Simulation summary

At the r2SCAN on HSE06 geometries level, substitutional phosphorus on the silicon site next to a silicon-site vacancy in 3C-silicon carbide (3C polytype, charge -1, spin 1, about Cs symmetry, nucleus: Si with 4 C at 1.83 to 1.91 Å, 1.83 Å from the atom with the most spin, mean of 2 alike) shows a local spin population from Voronoi analysis of 0.006 electrons. According to HSE06, substitutional technetium on the zirconium site in baddeleyite (zirconium dioxide) (spin state with total moment 3 μB for defect charge 0 and 2 μB for defect charge -1) (remark: the host also self-traps holes; such values missed their lab check) has an emission FWHM at 0 K for hole capture in charge state -1 of 0.55 eV. At the r2SCAN level, an O atom (bonded to 4 Ga; 2.75 Å from the defect) at an O vacancy holding one H (charge +1; as H on metal; the missing O was bonded to 1 In and 2 Ga; nearest metals Ga at 1.6 Å, In at 2.3 Å, Ga at 2.7 Å, Ga at 2.9 Å and Ga at 3.2 Å) in In-Ga-O in the amorphous phase (In:Ga at. ratio 1:5) (remark: such values missed their lab check; a learned potential made the glass; includes a lasting rearrangement of the glass) shows a ¹⁷O quadrupole coupling C_Q (eQV_zz/h) of -3.23 MHz and an EFG asymmetry parameter η of 0.80. At the ωB97M-V/SMD//B3LYP-D4 level, the 1st intermediate of aq. Hf-O cleavage by H3PO4 (HfF3-OHf(OH)3, cluster model for HfO2) (3 further explicit waters, etchant at 1 mol/L, a path on which the metal first binds the new group; at this point: with the bond whole and a new group other than water on the metal) shows a Wiberg bond order between the central Hf and the leaving O of 0.75, an IAO charge on the central Hf atom of 1.80 e and a partial charge on the leaving oxygen from intrinsic atomic orbital analysis of -0.84 e. At the PBEsol on HSE06 geometries level, substitutional iridium on the aluminum site in alpha-aluminum oxide (charge +2, spin 1, about C1 symmetry, nucleus: Al with 6 O at 1.81 to 2.04 Å, 2.89 Å from the atom with the most spin) (remark: the isotropic part lacks core polarization) shows an isotropic component of the aluminum-27 hyperfine interaction of 9.01 MHz and a b(²⁷Al) = (A_∥ − A_iso)/2 of 1.21 MHz. At the PBEsol on r2SCAN geometries level, Sn on Au's site in AuAl2 in Fm-3m (remark: not checked against measurements) shows a Sn impurity formation energy, referenced to bulk Sn and bulk Au of 2.09 eV. According to HSE06, interstitial Ar in In3AlAs4 in P-43m (an ordered alloy, with the pure elements as reservoirs) (remark: a lower state may be missing; not checked against measurements) has an E_form (E_F at midgap) of 3.66 eV, a thermodynamically stable charge state at E_F = E_VBM + E_g/2 of 0.00 e, a formation energy in the +2 charge state with the Fermi level at the valence band maximum of 3.20 eV and a formation energy in the 0 charge state with the Fermi level at the valence band maximum of 3.66 eV. According to r2SCAN, substitutional carbon on the silicon site next to a sodium interstitial defect in α-quartz silica in No. 154 (most stable geometry for each charge state) (remark: not checked against measurements) has a (+/0) charge transition level above the VBM of 4.70 eV, a shift per unit pressure of the (+1/0) defect level measured from the valence band edge, E_T − E_V of 168 meV/GPa and a ∂(E_CBM − ε(+1/0))/∂P of -75 meV/GPa. According to r2SCAN, molybdenum diffusion by exchange with a vacancy in iridium monosilicide in No. 62 (Ir-substitutional, in a pair with V_Ir, axes chosen so that c > a > b) has a Q_B(Mo, TS) from Bader charge analysis of 0.41 e, a m_Mo at the TS of 0 μ_B, a defect relaxation volume in the saddle-point configuration of 0.3 Å^3, a shortest Mo-Si interatomic distance at the saddle point of 2.33 angstrom and a shortest Mo-Ir interatomic distance at the saddle point of 2.85 angstrom. According to r2SCAN+rVV10 with HSE06 band edges, a palladium interstitial defect in galena (lead(II) sulfide) in No. 225 (dopant-favourable growth limit, μ_Pd − μ_Pd(elemental) = -0.25 eV) (remark: a lower state may be missing; not checked against measurements) has a formation energy in the +1 charge state with the Fermi level at the valence band maximum of 1.29 eV, a formation energy in the 0 charge state with the Fermi level at the valence band maximum of 1.25 eV and an E_form (E_F at midgap) of 1.25 eV. According to HSE06 on r2SCAN geometries, an O atom (bonded to 2 Ga and 1 Zn; to 2 Ga and 2 Zn without the defect; 3.90 Å from the defect) at an O vacancy holding one H (charge -1; as H on metal; the missing O was bonded to 1 Ga and 3 Zn; nearest metals Zn at 1.3 Å, Ga at 1.7 Å, Zn at 2.0 Å, Zn at 2.1 Å and Zn at 3.2 Å) in Ga-Zn-O in the amorphous phase (Ga:Zn at. ratio 1:2) (remark: such values missed their lab check; a learned potential made the glass; it may ionize in a larger cell; metals trap two of the electrons, and in HSE06 such forms are almost never as stable as charge +1) has a ¹⁷O quadrupole coupling C_Q (eQV_zz/h) of 4.88 MHz. At the r2SCAN level, Si on La's site next to interstitial H in hexagonal La2O3 in P-3m1 (charge +2, C1 but nearly Cs symmetry, local vibrational mode: the highest of 7, mainly a stretch of O-H) (remark: may depend on the cell's size and k-points) shows an anharmonic fundamental wavenumber without mode coupling of 3374 1/cm, an anharmonic first-overtone frequency of 6550 1/cm, an anharmonic fundamental wavenumber with deuterium substituted for hydrogen of 2494 1/cm, a ν(H)/ν(D) (anharmonic) of 1.353 and a relative anharmonic shift from the harmonic wavenumber of -5.3 %.